ωB97X-D3(BJ) predicts that the gas-phase ligand exchange Pt(acac)2 + Si2H6 → PtH(acac) + CH3C(O)CHC(CH3)OSiH2SiH3 (acac: acetylacetonate) has a length of the newly formed Si–O bond in the second product of 1.70 angstrom, a Mayer bond index for the Si-O bond formed in the second product of 1.09 and a net charge on the second product's reaction-site silicon from Hirshfeld population analysis of 0.28 e.